Computed values

Hf3ZrO8 (P-42m) by r2SCAN meta-GGA -> lattice parameter a 5.051 angstrom, c lattice constant 5.186 angstrom
NiAs-type PtSn (P6_3/mmc) by r2SCAN meta-GGA -> lattice parameter a 4.142 angstrom, c lattice constant 5.481 angstrom [expt.: a = 4.111, c = 5.439 Å (NiAs type (B8), X-ray diffraction)]